First-principles data

The As_Se defect (site 1 of 4) in MgCd3Se2Te2 [P3m1, No. 156] (1 in 12) was studied in r2SCAN, where its ΔE_sub equals 2.06 eV.
Within vdW-DF2, the Ta_Zr defect in ordered Zr0.5Ti0.5Se2 [P2/m, No. 10] (1 in 4) is found to have a ΔE_sub of 1.86 eV.
The Pb_Mg defect in Mg4IrCu [I422, No. 97] (1 in 32) was studied in PBEsol, where its ΔE_sub equals 0.47 eV.
The Ni_Pd defect (site 3 of 3) in HfPd3Te7Se [P3m1, No. 156] (1 in 9) was studied in r2SCAN (remark: doubtful: it includes the strain energy of another functional's geometry), where its ΔE_sub equals 0.28 eV.
The Ge_As defect (site 3 of 4) in ordered In0.25Ga0.75As [Pm, No. 6] (1 in 16) was studied in PBEsol, where its ΔE_sub equals 1.06 eV.
Within r2SCAN, the Zn_Cd defect (site 5 of 5) in ordered CdSe0.375Te0.625 [Cm, No. 8] (1 in 16) is found to have a ΔE_sub of 0.01 eV.
The Cd_Al defect in purple plague (AuAl2) [Fm-3m, No. 225] (1 in 16) was studied in TM, where its ΔE_sub equals 0.78 eV.
Cs substituting for Rb in Rb2HfF6 [P-3m1] (1 in 6) was studied in MACE-MPA-0 (machine-learned potential), where its ΔE_sub equals -0.03 eV.